Calculated properties

formula; symmetry; system; functional; remark; result; measured
SiO2(10-10) surface; R32, #155; 4.6 Å slab; WC; -; conduction band minimum below the vacuum level 2.93 eV; SiO2 (phase not stated): electron affinity 0.9 eV
Hg2SSe(11-20) surface; P3m1, #156; 4.3 Å slab; PBE; doubtful: it includes the strain energy of another functional's geometry; surface energy 0.08 J m-2; -
MgZn2O3; P3m1; N substituting for O (site 3 of 6), 5.56% N; PW91; -; "M_tot per cell 1 μB; largest single-site spin moment (m_max) 0.671 μB"; -
AlGaInBSb4; Cm, #8; -; r2SCAN; -; "average DOS within approximately ±0.4 eV of the Fermi level 0.076 states/eV per atom; highest phonon frequency at q = 0 for the cell used in the calculation 482.9 cm⁻¹; formation energy referenced to the Cm phases of InGaAl2Sb4 and InGaB2Sb4 40.82 meV/atom"; -